DFT results

cubic CaF2 (Fm-3m, No. 225), O on the F site paired with O on the F site; HSE06 hybrid DFT; net spin moment (charge +2): 2 μB; net spin moment (charge +1): 1 μB; net spin moment (charge 0): 0 μB; net spin moment (charge -2): 0 μB
Nd2Ti2O5S2 (I4/mmm), S on O's site, site 2a at 0 0 0, in the growth that favours it most; r²SCAN with HSE06 band edges (remark: further charges may be stable); formation energy with Fermi level at valence band top (charge +2): 1.11 eV; formation energy with Fermi level at valence band top (charge 0): 1.35 eV
tetragonal BaFeNiAs2 (I-4m2, No. 119), (1 0 3)-oriented surface, terminated by Fe over As; r2SCAN meta-GGA; work function: 3.59 eV
OI-HfO2, C on the O site, 8c lattice site at (0.13, 0.71, 0.37) in reduced coordinates; DD-RSH-CAM; transition level above valence band (+4/+3): 3.10 eV; transition level below conduction band (+4/+3): 3.90 eV; transition level above valence band (-1/-2): 4.45 eV; transition level below conduction band (-1/-2): 2.54 eV